ullmannite-type PdSbS, (100) surface plane / r2SCAN meta-GGA / carbon adsorption energy calculated with the r²SCAN functional 3.938 eV / r²SCAN adsorption energy of CH₃ 0.63 eV / r2SCAN adsorption energy of C relative to that of CH₃ 3.31 eV
MgSO4·H2O in C2/c / r2SCAN+rVV10 / magnetic moment per atom 0.0 μ_B/atom